Simulation summary

crystal & case & functional & remark & result \\
\hline
pristine α-Al2O3(0001) & Si atom (bonded to 2 H, and to O and Al of the surface) of intact adsorbed SiH2, surface coverage 0.73 nm⁻² & HSE06 ΔSCF on r²SCAN+rVV10 geometries & its lab check passed, but had no case like this; at best metastable, as a reacted form is lower & EB(Si 2p3/2) (adsorbate-free surface E_vac = 0, calibrated to one experimental line) 105.41 eV \\
bare β-Si3N4(10-10) & surface Si atom (bonded to 3 N, and to N of the adsorbate; 0.4 Å above the adsorbate-free surface's top heavy atom; Si-N 1.69 to 1.82 Å, Si-adsorbate N 1.72 Å) beside reacted Hf(NMe2)4 (split into C6H17HfN3 (on N and Si), H (on N) and C2H6N (on Si)), coverage 0.76 per nm² & PBEsol ΔSCF on r²SCAN+rVV10 geometries & its lab check passed, but had no case like this; other products may be lower & EB(Si 2p3/2) (adsorbate-free surface E_vac = 0, calibrated to one experimental line) 107.76 eV; silicon 2p3/2 core-electron binding energy shift (ΔCEBE) from the same level in the substrate 0.49 eV \\
Si(111) with a full monolayer of H, one bound to each top Si atom & surface Si atom (bonded to H and 2 Si, and to Br of the adsorbate; 0.6 Å above the adsorbate-free surface's top heavy atom) beside reacted Br2 (split into 2 × Br (on Si)), surface coverage 0.87 nm⁻² & r²SCAN ΔSCF on r²SCAN+rVV10 geometries & its lab check passed, but had no case like this; other products may be lower & EB(Si 2p3/2) (adsorbate-free surface E_vac = 0, calibrated to one experimental line) 104.91 eV; silicon 2p3/2 core-electron binding energy shift (ΔCEBE) from the same level in the substrate 0.92 eV; initial-state contribution to the Si 2p3/2 core-level shift relative to the substrate peak 0.59 eV; ΔBE_final(Si 2p3/2) vs. substrate peak 0.33 eV \\
amorphous SiO2 with 4.1 F atoms/nm² & surface Si atom (bonded to 4 O, and to N of the adsorbate; 1.2 Å below the adsorbate-free surface's top heavy atom) beside intact adsorbed HfCp(NMe2)3, surface coverage 0.69 nm⁻² & HSE06 ΔSCF on r²SCAN+rVV10 geometries & its lab check passed, but had no case like this; one small patch, and a learned potential made the glass; the surface is metastable, as it has a lower form & EB(Si 2p3/2) (adsorbate-free surface E_vac = 0, calibrated to one experimental line) 109.07 eV; silicon 2p3/2 core-electron binding energy shift (ΔCEBE) from the same level in the substrate -0.50 eV \\